Calculated properties

low-density amorphous InGaZnO<sub>4</sub> (5.24 g/cm³), In atom (bonded to 6 O; 2.63 Å from the defect) at interstitial H (charge +1; as a hydroxyl; nearest metals In at 2.4 Å, In at 2.6 Å, Ga at 2.9 Å, Ga at 3.0 Å and Zn at 3.2 Å)
functional: r2SCAN
remark: not checked against measurements; a learned potential made the glass; without the cell's charged background, about 0.2 eV higher per unit of positive charge; with the core hole its sign may differ
In 1s XPS binding energy shift (initial-state approximation) referenced to the mean of all In sites in the defect-free film: 0.22 eV
In 1s binding energy shift without final-state effects, relative to the same atom in the absence of the defect: 0.19 eV